DFT results

ωB97M-V without VV10//ωB97X-D3(BJ) predicts that gaseous TeMe(NHMe) (name: methyl(methylamido)tellurium) has a permanent electric dipole moment of 1.78 D.
ωB97M-V without VV10//ωB97X-D3(BJ) predicts that gaseous RuI4 (name: ruthenium tetraiodide) has a permanent electric dipole moment of 0.00 D.